First-principles data

| compound | space group | functional | result |
|---|---|---|---|
| HfPdAuGa | F-43m, No. 216 | PBEsol | orientationally averaged ρλ figure of merit 12.22 10⁻¹⁶ Ω m² |
| ZnYSn2 | I4/mmm, No. 139 | PBEsol | orientationally averaged ρλ figure of merit 13.65 10⁻¹⁶ Ω m²; (ρλ)_ab 12.73 10⁻¹⁶ Ω m²; product of resistivity and electron mean free path along the c direction 15.96 10⁻¹⁶ Ω m²; Voigt-Reuss-Hill Poisson ratio ν_VRH 0.244; polycrystalline longitudinal elastic wave velocity v_l 4.182 km/s; S-wave velocity of the polycrystalline material 2.434 km/s |
| BaSr2Ga | P4mm, No. 99 | PBEsol | orientationally averaged ρλ figure of merit 30.88 10⁻¹⁶ Ω m²; (ρλ)_ab 27.45 10⁻¹⁶ Ω m²; product of resistivity and electron mean free path along the c direction 41.13 10⁻¹⁶ Ω m²; Voigt-Reuss-Hill Poisson ratio ν_VRH 0.225; polycrystalline longitudinal elastic wave velocity v_l 2.909 km/s; S-wave velocity of the polycrystalline material 1.732 km/s |
| ZrAgCd2 | P4/mmm, No. 123 | PBEsol | orientationally averaged ρλ figure of merit 9.480 10⁻¹⁶ Ω m²; (ρλ)_ab 8.102 10⁻¹⁶ Ω m²; product of resistivity and electron mean free path along the c direction 14.37 10⁻¹⁶ Ω m²; Voigt-Reuss-Hill Poisson ratio ν_VRH 0.356 |
| TiAuZn | P63/mmc, No. 194 | PBEsol | orientationally averaged ρλ figure of merit 13.90 10⁻¹⁶ Ω m²; (ρλ)_ab 20.08 10⁻¹⁶ Ω m²; product of resistivity and electron mean free path along the c direction 8.612 10⁻¹⁶ Ω m²; Voigt-Reuss-Hill Poisson ratio ν_VRH 0.350; polycrystalline longitudinal elastic wave velocity v_l 4.365 km/s; S-wave velocity of the polycrystalline material 2.095 km/s |
| ScTiPtGa | P4mm, No. 99 | PBEsol | orientationally averaged ρλ figure of merit 12.87 10⁻¹⁶ Ω m²; (ρλ)_ab 13.95 10⁻¹⁶ Ω m²; product of resistivity and electron mean free path along the c direction 11.13 10⁻¹⁶ Ω m²; Voigt-Reuss-Hill Poisson ratio ν_VRH 0.300; polycrystalline longitudinal elastic wave velocity v_l 4.812 km/s; S-wave velocity of the polycrystalline material 2.570 km/s |
| PdCuAl2 | P4/mmm, No. 123 | PBEsol | orientationally averaged ρλ figure of merit 10.79 10⁻¹⁶ Ω m²; (ρλ)_ab 10.71 10⁻¹⁶ Ω m²; product of resistivity and electron mean free path along the c direction 10.96 10⁻¹⁶ Ω m²; Voigt-Reuss-Hill Poisson ratio ν_VRH 0.347; polycrystalline longitudinal elastic wave velocity v_l 5.695 km/s; S-wave velocity of the polycrystalline material 2.759 km/s |
| MgHfZrPd | P4mm, No. 99 | PBEsol | orientationally averaged ρλ figure of merit 13.59 10⁻¹⁶ Ω m²; (ρλ)_ab 12.69 10⁻¹⁶ Ω m²; product of resistivity and electron mean free path along the c direction 15.87 10⁻¹⁶ Ω m²; Voigt-Reuss-Hill Poisson ratio ν_VRH 0.292; polycrystalline longitudinal elastic wave velocity v_l 4.245 km/s; S-wave velocity of the polycrystalline material 2.301 km/s |